DFT results

crystal; space group; system; method; remark; result
monoclinic Al7BN8; Cm, #8; substitutional Ir impurity at the Al site (IrAl), alloy with ordered site occupancy, 4b crystallographic site with 4 adjacent nitrogen atoms, 1.90 Å away on average; HSE06; -; "zero phonon line (hole capture at charge -1) 2.75 eV; relaxation energy (hole capture at charge -1) 0.97 eV; mean phonon energy (hole capture at charge -1) 65 meV; lower bound on the Huang Rhys factor (hole capture at charge -1) 14.8; classical barrier to nonradiative capture (hole capture at charge -1) 0.82 eV; emission peak if radiative (hole capture at charge -1) 1.78 eV"
a free-standing (111) film of 5 cation layers cut from cubic (Fm-3m) ZrO2; -; with 2 × (O replaced by NH) on each face per 45 Å² cell; r2SCAN+rVV10; "not checked against measurements; the film left that phase as it relaxed, and what it became depends on the search"; "spacing between cation layers 1 and 2 (counted from the surface, mean of both faces) 2.943 Å; spacing between cation layers 2 and 3 (counted from the surface, mean of both faces) 2.982 Å"